First-principles data

r²SCAN run on K2Sm2IrO7 (space group R-3c) finished: average phonon frequency of the K atoms = 150 cm-1, average phonon frequency of the Sm atoms = 131 cm-1, average phonon frequency of the Ir atoms = 196 cm-1, average phonon frequency of the O atoms = 402 cm-1